- (010) Ga3NAsSb surface (No. 44), 5.9 Å thick layer: DFT (r2SCAN) (remark: doubtful) vacuum work function 4.3 eV
- Pt2Se3Te (No. 11), sheet, number of layers: 2: MS-B86bl vacuum work function 4.7 eV
- TiS5 (No. 63), sheet, number of layers: 3: r²SCAN+D3(BJ) (remark: doubtful) vacuum work function 5.2 eV
- Ti2Fe3Pt4 (C2/m), (001) surface, 7.7 Å film: BEEF-vdW vacuum work function 4.5 eV
- (10-11) V3Mn2Al2 surface (No. 166), 3.5 Å thick layer: DFT (r2SCAN) (remark: doubtful) vacuum work function 4.0 eV
- MnNi5 (Cmmm), (100) surface, 5.2 Å film: hybrid DFT (HSE06) (remark: doubtful) vacuum work function 4.4 eV
- Sc3SiSe, (100) film, about 15 Å thick (on the ordered crystal's own axes), with Ga for the outermost Sc: DFT (r2SCAN) vacuum work function 4.6 eV
- (001) Sn4S5 surface (No. 87), 5.5 Å thick layer: DFT (LDA) vacuum work function 4.8 eV
- (110) RuCoCu2 surface (No. 123), 3.5 Å thick layer: PBEsol+SOC vacuum work function 4.8 eV
- (001) Pt6Cu5Sb surface (No. 71), 17.8 Å thick layer: DFT (r2SCAN) vacuum work function 5.1 eV
- (0001) Ba3CrN3 surface (No. 176), 13.5 Å thick layer: r²SCAN+rVV10 vacuum work function 2.3 eV
- (100) BaAg2GaSn surface (No. 129), 7.1 Å thick layer: DFT (r2SCAN) vacuum work function 3.5 eV
- AuAgIn, (001) film, with a thickness of about 9 Å: mBEEF vacuum work function 4.7 eV
- (11-20) Ti4AuC2Sb surface (No. 187), 6.2 Å thick layer: DFT-PBEsol vacuum work function 3.8 eV
- ScHf5C6, (010) film, ~10 Å thick ({110} of the parent cubic lattice): SCAN+rVV10 vacuum work function 3.8 eV
- Co2N (Pnnm), (100) surface, 8.4 Å film: HISS vacuum work function 4.7 eV
- Ni2Cu (I41/amd), (001) surface, 15.7 Å film: hybrid DFT (HSE06) (remark: doubtful) vacuum work function 4.1 eV
- (10-10) ScAuIn surface (No. 194), 16.5 Å thick layer: DFT (LDA) vacuum work function 3.1 eV
- (101) RhGa4 surface (No. 114), 7.9 Å thick layer: hybrid DFT (HSE06) vacuum work function 3.9 eV
- (11-20) Y3C2 surface (No. 164), 5.4 Å thick layer: DFT-PBEsol vacuum work function 2.7 eV
- (001) Zr2NbCN2 surface (No. 139), 13.7 Å thick layer: DFT (r2SCAN) vacuum work function 2.3 eV
- In4HgTe3 (P2/c), (110) surface, 11.1 Å film: BEEF-vdW vacuum work function 4.6 eV
- La4RuAu (C2/c), (010) surface, 12.7 Å film: DFT-PBEsol vacuum work function 3.0 eV
- HfZr2TiTe8 (P2/m), sheet, 1 layer: rVV10 (remark: doubtful) vacuum work function 5.0 eV